DFT results

* tetragonal Cu₂MgSn₂Zr (001) in P-4m2, tetragonal: PET-MAD ΔE_ads of undissociated H₂ (relaxed and computed with an ML potential) -0.35 eV
* CuInSe₂ containing 10^19 Mg atoms/cm³, grown at 850 °C, anion richness 1 (0 = anion-poor, 1 = anion-rich) and copper share 1: VASP (PBEsol with hybrid band edges) EA − EV 0.0386 eV, log₁₀(compensating charge density/cm⁻³) 20.71, dopant chemical potential relative to saturation -0.587 eV